Relaxed structures from a DFT study of Be on Si's site next to Mg on Si's site in SiC (P63mc)

They can include metastable forms and reference structures, such as a clean host or a free molecule. Learned potentials proposed many of the starting structures, and made any amorphous part.

A periodic cell (BeC200MgSi198, charge -1, net moment 1 μB), relaxed in r2SCAN:
400
Lattice="15.3893 0 0 -7.6947 13.3275 0 0 0 20.1545" pbc="T T T"
Si -1.54 2.667 0
Si 1.537 2.667 -0.001
Si 4.615 2.666 -0.002
Si 10.772 2.667 -0.001
Si -3.078 5.332 0
Si -0.001 5.332 0.001
Si 3.077 5.331 0.001
Si -1.539 7.997 0.001
Si 1.538 7.996 0.001
Si 4.616 7.996 -0.001
Si 7.694 7.997 -0.002
Si 0 10.661 -0.001
Si 6.155 10.662 -0.002
C 3.068 0.005 1.875
C 9.233 -0.001 1.885
C 12.313 0.002 1.882
C 15.386 0.002 1.886
C -1.541 2.667 1.889
C 1.536 2.668 1.888
C 4.614 2.665 1.886
C 7.693 2.667 1.884
C 10.772 2.667 1.886
C -3.078 5.333 1.889
C -0.001 5.333 1.89
C 3.077 5.331 1.889
C 6.152 5.333 1.882
C 9.236 5.334 1.882
C -4.617 7.997 1.885
C -1.539 7.998 1.889
C 1.539 7.996 1.888
C 4.616 7.996 1.887
C 7.694 7.997 1.887
C -3.079 10.658 1.877
C 0 10.661 1.885
C 3.078 10.658 1.882
C 6.155 10.662 1.886
C 9.231 10.663 1.883
C -1.542 13.326 1.88
Si -0.002 1.779 2.52
Si 3.075 1.778 2.517
Si 6.153 1.775 2.517
Si 9.232 1.778 2.516
Si 12.31 1.778 2.519
Si -1.54 4.445 2.522
Si 1.537 4.444 2.521
Si 4.616 4.441 2.52
Si 7.694 4.449 2.508
Si 10.772 4.444 2.52
Si -3.077 7.111 2.521
Si 0 7.111 2.523
Si 3.077 7.108 2.522
Si 6.155 7.108 2.518
Si 9.235 7.11 2.518
Si -4.618 9.775 2.512
Si -1.537 9.777 2.523
Si 1.538 9.773 2.524
Si 4.616 9.773 2.518
Si 7.694 9.774 2.518
Si -6.161 12.44 2.514
Si -3.091 12.438 2.491
Si -0.003 12.435 2.519
Si 3.081 12.435 2.504
Si 6.154 12.439 2.517
C -0.004 1.779 4.415
C 3.072 1.778 4.412
C 6.151 1.77 4.409
C 9.233 1.778 4.407
C 12.31 1.777 4.415
C -1.54 4.445 4.416
C 1.537 4.445 4.416
C 4.617 4.439 4.415
C 10.773 4.443 4.415
C 7.695 4.458 4.387
C -3.076 7.112 4.415
C -0.001 7.113 4.417
C 3.079 7.106 4.416
C 6.157 7.109 4.413
C 9.237 7.112 4.413
C -4.623 9.774 4.404
C -1.538 9.782 4.415
C 1.539 9.774 4.411
C 4.62 9.771 4.412
C 7.694 9.774 4.413
C -6.167 12.44 4.408
C -3.115 12.431 4.365
C -0.006 12.436 4.409
C 3.093 12.428 4.39
C 6.154 12.438 4.411
Si 3.064 0 5.03
Si 12.311 -0.001 5.036
Si 15.383 0.002 5.038
Si -1.542 2.668 5.041
Si 1.536 2.668 5.04
Si 4.617 2.658 5.042
Si 7.69 2.676 5.03
Si 10.768 2.664 5.04
Si -3.079 5.335 5.04
Si -0.001 5.337 5.041
Si 3.079 5.33 5.041
Si 6.158 5.33 5.037
Si 9.232 5.333 5.036
Si -4.612 8.005 5.038
Si -1.538 8.008 5.044
Si 1.54 8.001 5.045
Si 4.617 7.995 5.039
Si 7.696 7.997 5.039
Si -6.156 10.664 5.038
Si -3.075 10.679 5.026
Si 3.076 10.657 5.037
Si 6.155 10.662 5.038
Si -1.57 13.299 5.013
Si 1.543 13.32 5.007
Si -0.001 10.666 5.084
C -1.816 13.102 6.828
C 1.735 13.206 6.842
C 3.022 0.005 6.918
C 15.379 0.002 6.926
C -1.541 2.671 6.93
C 1.531 2.673 6.929
C 4.613 2.654 6.929
C 10.773 2.666 6.929
C 7.689 2.794 6.856
C -3.074 5.338 6.929
C -0.002 5.337 6.929
C 3.079 5.326 6.93
C 6.149 5.343 6.926
C 9.244 5.351 6.925
C -4.606 8.021 6.926
C -1.531 8.006 6.93
C 1.545 7.986 6.932
C 4.622 7.995 6.927
C 7.699 7.999 6.927
C 0.021 10.646 6.934
C 3.104 10.645 6.925
C -3.15 10.678 6.882
C 6.159 10.661 6.927
C 9.224 10.667 6.926
C 4.639 13.324 6.926
Mg 7.631 0.788 7.577
Si 1.516 0.901 7.563
Si 4.581 0.861 7.566
Si 10.791 0.891 7.57
Si 13.853 0.896 7.564
Si 3.079 3.549 7.562
Si 6.16 3.547 7.555
Si 9.222 3.548 7.556
Si -0.004 3.563 7.561
Si 12.308 3.56 7.561
Si -1.536 6.232 7.561
Si 1.541 6.22 7.56
Si 4.614 6.218 7.561
Si 7.696 6.22 7.558
Si 10.784 6.232 7.563
Si -3.04 8.923 7.571
Si 0.008 8.915 7.559
Si 3.078 8.873 7.562
Si 6.159 8.884 7.56
Si 9.238 8.894 7.56
Si 1.522 11.505 7.571
Si 4.621 11.549 7.563
Si -4.621 11.572 7.565
Si 7.691 11.555 7.562
Be -1.393 11.575 7.653
C 1.534 0.891 9.457
C 4.616 0.883 9.459
C 10.771 0.885 9.461
C 13.849 0.89 9.458
C 6.159 3.548 9.455
C -0.002 3.557 9.456
C 3.078 3.552 9.457
C 9.229 3.55 9.455
C 12.31 3.556 9.456
C -1.538 6.223 9.456
C 1.541 6.218 9.457
C 4.619 6.217 9.456
C 7.696 6.219 9.454
C 10.774 6.224 9.455
C -3.072 8.894 9.457
C 0.005 8.883 9.459
C 3.082 8.882 9.457
C 6.158 8.885 9.455
C 9.235 8.888 9.454
C -1.531 11.547 9.483
C 1.544 11.545 9.465
C 4.619 11.55 9.458
C -4.616 11.555 9.456
C 7.695 11.552 9.456
C 7.693 0.871 9.631
Si -0.001 0.002 10.08
Si 3.082 0 10.08
Si 12.307 -0.001 10.081
Si 7.693 2.635 10.093
Si -1.541 2.668 10.079
Si 1.539 2.667 10.079
Si 4.623 2.656 10.075
Si 10.766 2.663 10.076
Si -3.077 5.334 10.077
Si 0 5.335 10.077
Si 3.079 5.329 10.078
Si 6.159 5.321 10.076
Si 9.233 5.325 10.075
Si -4.609 8.005 10.075
Si -1.532 8.006 10.076
Si 1.537 8 10.078
Si 4.618 7.994 10.078
Si 7.698 7.996 10.076
Si -6.149 10.666 10.077
Si -3.044 10.687 10.066
Si -0.022 10.675 10.072
Si 3.074 10.663 10.081
Si 6.156 10.662 10.079
Si -1.526 13.299 10.095
Si 1.52 13.326 10.104
C -0.001 0 11.969
C 3.075 -0.001 11.972
C -1.54 2.666 11.969
C 1.539 2.666 11.969
C 4.618 2.664 11.969
C 7.695 2.679 11.993
C 10.772 2.664 11.969
C -3.078 5.332 11.968
C 0 5.332 11.968
C 3.079 5.33 11.968
C 6.157 5.331 11.968
C 9.234 5.332 11.968
C -4.616 7.998 11.966
C -1.538 7.998 11.969
C 1.542 7.995 11.97
C 4.619 7.995 11.968
C 7.696 7.996 11.967
C -6.156 10.662 11.968
C -3.084 10.66 11.973
C 0.008 10.658 11.979
C 3.083 10.658 11.974
C 6.157 10.661 11.969
C -1.556 13.321 12.005
C 1.557 13.315 12
C 4.619 13.325 11.972
Si 0 1.777 12.597
Si 3.08 1.775 12.597
Si 6.158 1.771 12.603
Si 9.231 1.772 12.603
Si 12.309 1.776 12.597
Si -1.539 4.444 12.596
Si 1.54 4.443 12.596
Si 4.619 4.439 12.596
Si 7.696 4.443 12.605
Si 10.772 4.441 12.596
Si -3.076 7.111 12.595
Si 0.001 7.111 12.596
Si 3.079 7.107 12.596
Si 6.157 7.106 12.595
Si 9.237 7.108 12.594
Si -4.613 9.775 12.596
Si -1.538 9.78 12.596
Si 1.539 9.774 12.6
Si 4.618 9.771 12.598
Si 7.697 9.773 12.596
Si -6.155 12.439 12.597
Si -3.08 12.434 12.609
Si -0.002 12.437 12.604
Si 3.082 12.434 12.611
Si 6.156 12.438 12.598
C 0 1.777 14.494
C 3.078 1.777 14.495
C 6.155 1.779 14.503
C 9.235 1.777 14.501
C 12.312 1.776 14.495
C -1.539 4.443 14.493
C 1.539 4.443 14.493
C 4.618 4.442 14.494
C 7.695 4.448 14.502
C 10.773 4.442 14.494
C -3.078 7.108 14.493
C 0.001 7.108 14.494
C 3.079 7.107 14.494
C 6.157 7.108 14.493
C 9.234 7.108 14.492
C -4.619 9.772 14.495
C -1.54 9.773 14.497
C 1.542 9.772 14.499
C 4.619 9.771 14.495
C 7.695 9.773 14.493
C -6.157 12.438 14.495
C -3.085 12.436 14.507
C 0.001 12.437 14.504
C 3.084 12.434 14.506
C 6.157 12.438 14.495
Si 0 -0.001 15.115
Si 3.076 -0.001 15.118
Si 6.154 -0.001 15.117
Si -1.539 2.666 15.115
Si 1.539 2.666 15.114
Si 4.617 2.665 15.117
Si 7.694 2.666 15.117
Si 10.772 2.665 15.116
Si -3.078 5.332 15.114
Si 0 5.332 15.115
Si 3.079 5.33 15.115
Si 6.156 5.332 15.117
Si 9.234 5.332 15.117
Si -4.617 7.997 15.114
Si -1.539 7.998 15.114
Si 1.54 7.996 15.116
Si 4.618 7.995 15.115
Si 7.695 7.996 15.114
Si -6.156 10.661 15.115
Si -3.08 10.66 15.118
Si 0.001 10.661 15.116
Si 3.08 10.659 15.12
Si 6.156 10.661 15.115
Si 1.54 13.325 15.118
Si 4.618 13.326 15.119
C -0.001 0.001 17.004
C 3.075 0.001 17.007
C 6.155 0 17.008
C 9.234 -0.001 17.008
C 12.313 0.001 17.008
C -1.539 2.666 17.005
C 1.538 2.667 17.005
C 4.615 2.666 17.007
C 7.695 2.666 17.008
C 10.773 2.666 17.007
C -3.077 5.331 17.005
C 0 5.331 17.005
C 3.077 5.331 17.005
C 6.154 5.332 17.007
C 9.235 5.332 17.007
C -4.617 7.996 17.004
C -1.539 7.996 17.005
C 1.539 7.995 17.006
C 4.617 7.996 17.005
C 7.695 7.996 17.004
C -6.157 10.662 17.005
C -3.079 10.66 17.008
C 0 10.66 17.007
C 3.079 10.66 17.009
C 6.156 10.662 17.005
Si 1.537 0.89 17.634
Si 4.616 0.889 17.634
Si 7.694 0.888 17.634
Si 10.772 0.889 17.636
Si 13.85 0.89 17.635
Si -0.001 3.555 17.635
Si 3.077 3.554 17.635
Si 6.155 3.554 17.635
Si 9.234 3.554 17.635
Si 12.311 3.555 17.635
Si -1.539 6.22 17.635
Si 1.539 6.219 17.636
Si 4.616 6.219 17.635
Si 7.694 6.219 17.634
Si 10.773 6.22 17.634
Si -3.078 8.884 17.634
Si 0 8.884 17.636
Si 3.078 8.883 17.636
Si 6.156 8.885 17.634
Si 9.234 8.885 17.634
Si -1.539 11.55 17.634
Si 1.539 11.55 17.636
Si -4.617 11.55 17.634
Si 4.617 11.55 17.635
Si 7.694 11.551 17.634
C 1.535 0.891 19.527
C 4.615 0.889 19.529
C 7.694 0.889 19.529
C 10.772 0.889 19.531
C 13.85 0.891 19.529
C -0.001 3.556 19.531
C 3.076 3.555 19.531
C 6.154 3.554 19.53
C 9.233 3.555 19.53
C 12.311 3.555 19.531
C -1.539 6.22 19.531
C 1.538 6.219 19.531
C 4.614 6.22 19.529
C 7.694 6.22 19.53
C 10.774 6.22 19.529
C -3.078 8.883 19.528
C 0 8.884 19.531
C 3.077 8.883 19.53
C 6.155 8.885 19.53
C 9.233 8.885 19.529
C -1.539 11.55 19.528
C 1.539 11.55 19.53
C -4.618 11.551 19.528
C 4.617 11.551 19.53
C 7.693 11.552 19.529
Si 3.073 0.003 20.146
Si 6.155 0 20.15
Si -3.078 10.66 20.147
Si -0.002 0.002 20.152
Si 9.232 0 20.152
Si 12.312 0.002 20.15
Si 7.693 2.665 20.152
Si 6.153 5.332 20.151
Si 9.235 5.332 20.151
Si -4.616 7.996 20.152
Si -6.157 10.663 20.15
Si 3.077 10.66 20.151

A periodic cell (BeC200MgSi198, charge -2), relaxed in r2SCAN:
400
Lattice="15.3893 0 0 -7.6947 13.3275 0 0 0 20.1545" pbc="T T T"
Si -0.001 0 -0.001
Si 6.155 0.001 -0.001
Si 12.31 0 -0.002
Si -1.54 2.665 0
Si 1.538 2.666 0.001
Si 4.616 2.667 0
Si 7.692 2.667 0
Si 10.771 2.666 0
Si -3.078 5.33 0.001
Si -0.001 5.33 0.001
Si 3.078 5.332 0.001
Si 6.155 5.332 0
Si 9.231 5.331 0.002
Si -4.618 7.996 -0.001
Si -1.539 7.996 -0.001
Si 1.539 7.996 0
Si 4.616 7.996 -0.001
Si 7.694 7.996 -0.001
Si -3.078 10.662 -0.002
Si 0 10.662 -0.002
Si 6.155 10.661 -0.001
C 0.001 -0.001 1.886
C 6.155 0 1.887
C 9.23 -0.001 1.884
C 12.31 -0.001 1.885
C -1.539 2.664 1.887
C 1.539 2.664 1.889
C 4.617 2.665 1.888
C 7.692 2.666 1.888
C 10.77 2.665 1.887
C -3.078 5.33 1.89
C -0.001 5.33 1.891
C 3.078 5.331 1.89
C 6.155 5.331 1.889
C 9.232 5.331 1.889
C -4.617 7.996 1.887
C -1.539 7.996 1.887
C 1.539 7.996 1.888
C 4.616 7.996 1.888
C 7.695 7.995 1.888
C -6.154 10.66 1.885
C -3.077 10.661 1.887
C -0.001 10.661 1.887
C 3.077 10.66 1.885
C 6.156 10.66 1.886
C -4.615 13.326 1.885
Si -0.002 1.776 2.521
Si 3.078 1.775 2.518
Si 6.155 1.776 2.521
Si 9.231 1.776 2.519
Si 12.311 1.778 2.52
Si -1.54 4.438 2.525
Si 1.539 4.441 2.522
Si 4.616 4.442 2.522
Si 7.694 4.442 2.523
Si 10.771 4.442 2.522
Si -3.077 7.107 2.52
Si 0 7.107 2.521
Si 3.077 7.107 2.522
Si 6.155 7.108 2.521
Si 9.234 7.107 2.521
Si -4.615 9.772 2.519
Si -1.538 9.772 2.52
Si 1.538 9.773 2.52
Si 4.616 9.773 2.519
Si 7.696 9.772 2.517
Si -6.154 12.437 2.515
Si -3.078 12.438 2.519
Si -0.001 12.438 2.52
Si 3.074 12.438 2.514
Si 6.155 12.438 2.516
C -0.002 1.774 4.413
C 3.08 1.773 4.408
C 6.154 1.775 4.413
C 9.228 1.774 4.407
C 12.309 1.777 4.408
C -1.539 4.435 4.419
C 1.539 4.44 4.413
C 4.616 4.441 4.416
C 7.694 4.442 4.416
C 10.771 4.442 4.411
C -3.076 7.108 4.409
C 0.001 7.108 4.412
C 3.078 7.107 4.416
C 6.156 7.108 4.415
C 9.235 7.107 4.415
C -4.613 9.771 4.411
C -1.537 9.772 4.414
C 1.538 9.772 4.412
C 4.617 9.773 4.412
C 7.698 9.771 4.409
C -6.15 12.434 4.403
C -3.077 12.436 4.412
C -0.002 12.437 4.412
C 3.07 12.436 4.401
C 6.154 12.438 4.404
Si 9.232 0 5.042
Si 12.301 0 5.024
Si 1.54 2.659 5.037
Si 4.616 2.663 5.04
Si 7.694 2.663 5.042
Si 10.767 2.661 5.041
Si -3.078 5.33 5.041
Si -0.002 5.329 5.041
Si 3.076 5.328 5.043
Si 6.155 5.33 5.043
Si 9.236 5.328 5.044
Si -4.614 7.994 5.04
Si -1.538 7.994 5.041
Si 1.539 7.996 5.042
Si 4.617 7.998 5.041
Si 7.697 7.996 5.04
Si -6.151 10.659 5.035
Si -3.075 10.66 5.039
Si 0.001 10.662 5.041
Si 3.077 10.665 5.036
Si 6.16 10.663 5.032
Si -7.69 13.321 5.027
Si -4.616 13.325 5.038
Si -1.539 13.326 5.041
Si 13.846 2.655 5.061
C 6.154 -0.001 6.926
C 9.229 -0.001 6.922
C 1.546 2.655 6.91
C 4.616 2.664 6.925
C 7.689 2.665 6.926
C 10.759 2.657 6.907
C -3.078 5.336 6.912
C -0.002 5.332 6.916
C 3.076 5.329 6.93
C 6.154 5.332 6.929
C 9.233 5.33 6.929
C -4.614 7.995 6.925
C -1.536 7.995 6.927
C 1.542 7.998 6.928
C 4.618 7.999 6.927
C 7.697 7.997 6.926
C -6.146 10.655 6.92
C -3.074 10.659 6.926
C 0.003 10.662 6.928
C 3.078 10.665 6.919
C 6.166 10.662 6.913
C -7.681 13.311 6.898
C -4.615 13.323 6.924
C 4.593 13.319 6.889
C 13.843 2.65 6.959
Si 13.839 0.823 7.548
Si 4.628 11.563 7.545
Si 1.533 0.884 7.552
Si 4.615 0.887 7.56
Si 7.695 0.888 7.565
Si 10.771 0.891 7.593
Si 0.018 3.55 7.573
Si 3.075 3.548 7.564
Si 9.233 3.548 7.569
Si 6.154 3.552 7.562
Si 12.274 3.558 7.581
Si -1.541 6.21 7.56
Si 1.534 6.218 7.564
Si 4.614 6.222 7.561
Si 7.696 6.219 7.561
Si 10.776 6.216 7.566
Si -3.075 8.882 7.56
Si 0.002 8.886 7.561
Si 3.081 8.897 7.558
Si 6.158 8.891 7.557
Si 9.239 8.882 7.558
Si -4.612 11.548 7.558
Si 7.706 11.544 7.55
Si -1.536 11.551 7.56
Si 1.543 11.559 7.56
C 13.782 0.528 9.371
C 1.53 0.883 9.448
C 10.738 0.912 9.446
C 0.143 3.618 9.391
C 12.129 3.643 9.385
C 4.664 11.52 9.406
C 7.731 11.512 9.446
C 4.61 0.888 9.454
C 7.675 0.891 9.457
C 3.103 3.55 9.457
C 6.145 3.559 9.455
C 9.184 3.564 9.459
C -1.543 6.216 9.452
C 1.549 6.247 9.456
C 4.614 6.23 9.455
C 7.688 6.228 9.455
C 10.756 6.25 9.458
C -3.074 8.887 9.455
C 0.001 8.893 9.455
C 3.093 8.92 9.453
C 6.162 8.888 9.452
C 9.238 8.885 9.453
C -4.605 11.548 9.453
C -1.535 11.553 9.454
C 1.539 11.568 9.454
Si 3.07 0.001 10.076
Si 6.152 0.004 10.077
Si 9.254 0.034 10.072
Mg 13.786 2.607 10.066
Si 1.539 2.676 10.07
Si 4.62 2.667 10.078
Si 7.679 2.669 10.077
Si 10.752 2.667 10.06
Si -0.002 5.314 10.072
Si 3.075 5.332 10.075
Si 6.151 5.336 10.076
Si 9.23 5.333 10.075
Si 12.288 5.315 10.066
Si -4.617 8.002 10.079
Si -1.537 7.988 10.075
Si 1.544 8.019 10.081
Si 4.62 8.011 10.077
Si 7.699 8.001 10.078
Si -6.134 10.652 10.08
Si -3.069 10.662 10.077
Si 0.008 10.672 10.077
Si 3.092 10.73 10.088
Si 6.173 10.682 10.078
Si 7.687 13.293 10.086
Be 12.245 0.165 10.178
C -0.001 -0.001 11.974
C 3.075 0 11.968
C 6.152 0.002 11.969
C 9.228 0.008 11.97
C 12.299 0.014 12.005
C 1.536 2.664 11.97
C 4.615 2.666 11.97
C 7.686 2.669 11.971
C 10.766 2.671 11.971
C -0.004 5.329 11.969
C 3.075 5.334 11.967
C 6.152 5.336 11.967
C 9.23 5.336 11.969
C 12.31 5.33 11.968
C -4.615 8.001 11.97
C -1.538 7.997 11.967
C 1.54 8.006 11.969
C 4.616 8.005 11.966
C 7.695 8.003 11.968
C -6.15 10.663 11.97
C -3.075 10.663 11.968
C 0.001 10.667 11.967
C 3.08 10.68 11.97
C 6.158 10.673 11.966
C 13.844 2.655 12.148
Si -0.023 1.786 12.614
Si 3.069 1.781 12.594
Si 6.154 1.78 12.597
Si 9.239 1.784 12.593
Si 12.316 1.768 12.614
Si -1.545 4.414 12.609
Si 1.53 4.438 12.593
Si 4.613 4.444 12.594
Si 7.694 4.444 12.593
Si 10.775 4.435 12.592
Si -3.077 7.098 12.593
Si 0 7.102 12.592
Si 3.077 7.112 12.592
Si 6.155 7.114 12.593
Si 9.234 7.109 12.595
Si -4.614 9.774 12.599
Si -1.535 9.774 12.594
Si 1.545 9.786 12.594
Si 4.618 9.789 12.59
Si 7.692 9.784 12.594
Si -6.165 12.444 12.598
Si -3.08 12.442 12.595
Si 0.006 12.448 12.593
Si 3.1 12.474 12.592
Si 6.121 12.47 12.582
C 0.017 1.767 14.523
C 3.079 1.778 14.495
C 6.153 1.779 14.496
C 9.227 1.78 14.498
C 12.289 1.777 14.534
C 1.536 4.442 14.497
C 4.615 4.445 14.493
C 7.692 4.446 14.494
C 10.771 4.446 14.499
C -1.54 4.465 14.519
C -3.079 7.112 14.495
C 0.002 7.112 14.493
C 3.078 7.111 14.492
C 6.155 7.112 14.492
C 9.233 7.111 14.494
C -4.616 9.775 14.496
C -1.539 9.775 14.493
C 1.539 9.777 14.493
C 4.616 9.779 14.491
C 7.694 9.777 14.493
C -6.154 12.437 14.497
C -3.079 12.44 14.494
C -0.004 12.441 14.494
C 3.067 12.438 14.505
C 6.158 12.442 14.501
Si -0.001 0 15.122
Si 3.075 0.001 15.113
Si 6.155 0.001 15.113
Si 9.233 0.002 15.114
Si 12.304 0.004 15.116
Si 1.537 2.662 15.122
Si 4.615 2.666 15.113
Si 7.695 2.667 15.113
Si 10.77 2.666 15.124
Si 13.845 2.666 15.101
Si -3.077 5.334 15.12
Si -0.004 5.334 15.119
Si 3.073 5.331 15.112
Si 6.155 5.333 15.112
Si 9.236 5.331 15.113
Si -4.616 7.997 15.113
Si -1.539 7.997 15.111
Si 1.538 8 15.111
Si 4.616 8.003 15.11
Si 7.694 8 15.112
Si -6.156 10.664 15.113
Si -3.077 10.663 15.113
Si 0 10.666 15.111
Si 3.076 10.671 15.113
Si 6.155 10.673 15.112
C 3.077 0.001 17.006
C 6.154 0.001 17.006
C 9.23 0.003 17.009
C -1.539 2.667 17.008
C 1.542 2.669 17.014
C 4.615 2.668 17.006
C 7.692 2.669 17.007
C 10.765 2.67 17.018
C 0.003 5.334 17.013
C 3.078 5.333 17.006
C 6.154 5.333 17.005
C 9.231 5.333 17.007
C 12.307 5.334 17.014
C -4.618 7.997 17.006
C -1.539 7.997 17.005
C 1.539 7.998 17.005
C 4.616 7.998 17.004
C 7.693 7.998 17.005
C -6.157 10.662 17.006
C -3.078 10.663 17.005
C 0 10.663 17.005
C 3.077 10.661 17.008
C 6.155 10.661 17.007
C 4.615 13.325 17.015
C 7.695 13.325 17.015
Si 1.537 0.89 17.636
Si 4.615 0.89 17.633
Si 7.694 0.891 17.634
Si 10.772 0.89 17.636
Si 13.848 0.891 17.634
Si -0.003 3.554 17.635
Si 3.077 3.556 17.637
Si 6.154 3.556 17.634
Si 9.231 3.556 17.639
Si 12.311 3.553 17.635
Si -1.54 6.219 17.636
Si 1.538 6.221 17.636
Si 4.615 6.221 17.633
Si 7.693 6.221 17.633
Si 10.771 6.219 17.637
Si -3.078 8.885 17.633
Si 0 8.886 17.633
Si 3.077 8.887 17.633
Si 6.154 8.887 17.633
Si 9.233 8.886 17.633
Si -4.618 11.551 17.633
Si -1.539 11.552 17.633
Si 1.539 11.553 17.633
Si 4.616 11.552 17.636
Si 7.692 11.551 17.637
C 1.539 0.889 19.533
C 4.616 0.89 19.53
C 7.692 0.89 19.531
C 10.77 0.889 19.533
C 13.85 0.889 19.533
C 0 3.555 19.534
C 3.078 3.556 19.534
C 6.154 3.556 19.531
C 9.23 3.556 19.535
C 12.31 3.554 19.534
C -1.539 6.22 19.533
C 1.539 6.22 19.534
C 4.616 6.22 19.531
C 7.693 6.22 19.531
C 10.77 6.22 19.534
C -3.078 8.885 19.53
C 0 8.885 19.53
C 3.077 8.884 19.531
C 6.155 8.884 19.531
C 9.233 8.884 19.53
C 4.616 11.549 19.533
C 7.694 11.549 19.533
C -4.617 11.55 19.53
C -1.539 11.551 19.53
C 1.538 11.55 19.53
Si 3.078 0 20.152
Si 9.232 0.001 20.152
Si -6.156 10.661 20.152
Si 3.077 10.661 20.152
